Calculated properties

[r2SCAN] Ru2Rh3CoAl6 [I4/mmm], neutral Co-on-Rh antisite (site 1 of 2), 24-atom cell: mean radial shift ⟨Δr⟩ of the defect's first neighbours (negative if inward) = -0.036 angstrom, maximum change in position of a host atom = 0.041 angstrom
[PBEsol] TiMoAl4 [I-4m2], tungsten-for-molybdenum substitution, 1 of 4 replaced: substitution energy = 0.53 eV
[mBEEF] ScURe4 [P6_3mc]: average DOS within approximately ±0.4 eV of the Fermi level = 1.486 states/eV per atom, spin polarization P close to the Fermi level = 34.17 %, largest local magnetic moment (spin contribution) = 1.710 Bohr magnetons
[r2SCAN] HfZr2AlN [Cmcm]: bulk elastic modulus = 150 GPa